DFT results

Within r2SCAN+rVV10, LiSrAlP2 (space group P3m1) is found to have a heat of formation of -1.0 eV per atom.
Within r²SCAN, α-lanthanum metaborate is found to have a heat of formation of -3.0 eV per atom.
platinum dioxide (PtO$_{2}$) (space group Pnma) was studied in r²SCAN, where its heat of formation equals -0.6 eV per atom. Experimentally, PtO2 (phase not stated) has a formation enthalpy of -134 kJ/mol (298 K).
Within r²SCAN, AgF$_{6}$Sc (space group P2$_{1}$/c) is found to have a heat of formation of -2.7 eV per atom.
zinc tetracyanonickelate (ZnNi(CN)$_{4}$) (space group Cccm) was studied in r²SCAN, where its heat of formation equals 0.2 eV per atom.
Within r2SCAN+rVV10, AsH$_{2}$K (space group Cm) is found to have a heat of formation of -0.3 eV per atom.
Within HSE, AlAsSeZn (space group Pmm2) is found to have a heat of formation of -0.7 eV per atom.
Br$_{5}$HK$_{2}$ (space group P2/m) was studied in r2SCAN+rVV10, where its heat of formation equals -1.1 eV per atom.
ZrGeTe (space group P4/nmm) was studied in r2SCAN+rVV10, where its heat of formation equals -0.9 eV per atom.
Within r2SCAN+rVV10, calcium diazenide (CaN$_{2}$) (space group I4/mmm) is found to have a heat of formation of -0.7 eV per atom.
Cu$_{2}$InY (space group P6$_{3}$/mmc) was studied in r²SCAN, where its heat of formation equals -0.4 eV per atom.
Within r2SCAN+rVV10, Cl$_{8}$MgO$_{6}$Tb$_{6}$ (space group P$\bar{4}$m2) is found to have a heat of formation of -3.3 eV per atom.
GaInSe$_{3}$ (space group P6$_{1}$) was studied in r²SCAN, where its heat of formation equals -0.7 eV per atom.
K$_{3}$NO$_{3}$ (space group P$\bar{4}$2$_{1}$m) was studied in r2SCAN+rVV10, where its heat of formation equals -1.1 eV per atom.
BiF$_{4}$K (space group P2$_{1}$/m) was studied in r²SCAN, where its heat of formation equals -2.8 eV per atom.
Au$_{3}$Bi$_{2}$Hg (space group R$\bar{3}$m) was studied in r²SCAN, where its heat of formation equals 0.1 eV per atom.
Within r²SCAN, YS2 (space group P4/nmm) is found to have a heat of formation of -1.9 eV per atom.
barium chlorite (Ba(ClO$_{2}$)$_{2}$) (space group C2/m) was studied in r²SCAN, where its heat of formation equals -0.9 eV per atom. As measured, Ba(ClO2)2 (phase not stated) has a formation enthalpy of -662 kJ/mol (298.15 K).
Mo$_{4}$P$_{5}$Pd (space group P6$_{3}$/mmc) was studied in r²SCAN, where its heat of formation equals -0.5 eV per atom.
BaCa$_{2}$Cl$_{6}$ (space group P$\bar{3}$1m) was studied in r2SCAN+rVV10, where its heat of formation equals -2.8 eV per atom.
TlSe-type KInS2 (space group I4/mcm) was studied in r²SCAN, where its heat of formation equals -1.1 eV per atom.
Within r²SCAN, LiCoGa2 (space group Fm-3m) is found to have a heat of formation of -0.2 eV per atom.
CaP2Br2 (space group P21) was studied in r2SCAN+rVV10, where its heat of formation equals -1.3 eV per atom.
RbNaZrSe3 (space group C2/c) was studied in r2SCAN+rVV10, where its heat of formation equals -1.5 eV per atom.